Computed values

* niobium tungsten aluminum carbide (Nb2WAlC2) (space group P63mc), neutral carbon vacancy (next to 3 Nb and 3 W), 48-atom supercell, elemental reference states: r2SCAN+SOC defect formation enthalpy ΔHf 0.45 eV
* CaY2GaO (space group P4/mmm): DFT-PBEsol elastic stiffness constant C33 148.7 GPa, elastic stiffness constant C44 54.12 GPa, ν (Hill average) 0.212, polycrystalline P-wave velocity 5.636 km s⁻¹, vt (polycrystal) 3.408 km s⁻¹, Debye temperature from elastic constants 412.0 K